Computed values

In₅N₂P₂Sb (No. 119), (1 0 0) slab, 7.8 Å thick film by HSE06 → electron work function 4.1 eV
LaZrGe (No. 139), V_La× center, simulation box of 30 atoms by vdW-DF-cx → DOS within ~0.4 eV of EF 1.152 states/eV per atom
monoclinic barium carbonate, V_O× center (site 1 of 2), simulation box of 40 atoms by HSE06 → mean outward NN displacement Δr around the defect -0.209 Å, largest displacement of a host atom 0.216 Å
Cu3Au-type PtCu₃, Ca_Pt center, site fraction 1/8 by GGA-PBEsol → DOS within ~0.4 eV of EF 0.380 states/eV per atom
LaPdSi (No. 194), Sn_Si center, site fraction 1/8 by r²SCAN → DOS within ~0.4 eV of EF 0.713 states/eV per atom
Mn₂Hg₅ (No. 127), (1 0 0) slab, 14.6 Å thick film by r²SCAN → surface formation energy 0.5 J/m^2
Ga3Al5P4As4 (R3m), neutral Al-on-Ga antisite (next to 1 As and 3 P), 48-atom cell, from the pure elements by r²SCAN → formation enthalpy -0.4 eV
InSbSe₃ (No. 36), ultrathin sheet, 1L by LDA → computed energy gap 0.4 eV; vs expt.: bulk InSbSe3 (α, orthorhombic): band gap = 1.1 eV